DFT results

Within r²SCAN, the complex formed by interstitial F and a substitutional As dopant in c-Si (trigonal C_3v center, charge q = 0) is found to have a F–Si bond length at the defect (64-site supercell) of 1.766 angstrom and a net spin magnetic moment of 0 μ_B. Within r2SCAN+rVV10, a surface F atom (bonded to Si, and to Al of the adsorbate; 0.5 Å below the adsorbate-free surface's top heavy atom) beside reacted AlMe3 (split into C2H6Al (on F and O) and CH3 (on Si)) on amorphous SiO<sub>2</sub> with 4.1 F atoms/nm² (at a coverage of 0.69/nm²) (remark: one small patch, and a learned potential made the glass; the surface is metastable, as it has a lower form; other products may be lower) is found to have a r(F-Si) of 1.61 angstrom and a F–Al bond length to the adsorbate of 2.09 angstrom.